[rev-vdW-DF2] reaction SiOC(CH3)(CHC(CH3)(O))* → acac* + Si* on Co/Si-terminated CoSi2(110), acac: acetylacetonate: O-Si bond length in the transition state (breaking bond) = 2.73 angstrom, absolute value of the transition-state imaginary frequency, frozen slab = 111 1/cm, net charge on the adsorbate at the saddle point (Bader partitioning) = -1.85 e, zero-point energy correction to the forward activation energy = -0.02 eV